First-principles data

(001)-oriented La5RuTe4 surface in I4/m, 9.6 Å film by DFT (r2SCAN) => surface energy γ 0.45 J/m2
(001)-oriented MnP-type FeAs surface in Pnma, 8.9 Å film by HSEsol (remark: not the ground state) => net magnetic moment μ 1.15 μB/atom
HfAu4Ga, (100) surface slab, about 7 Å thick ({110} on the underlying tetragonal axes), with Ag for the outermost Au by hybrid DFT (HSE06) => calculated band gap Eg 0.00 eV
(110)-oriented TaPd surface in P4/mmm, 5.9 Å film by HISS => electronic DOS in a window of about ±0.2 eV centered on the Fermi energy 0.604 states/eV per atom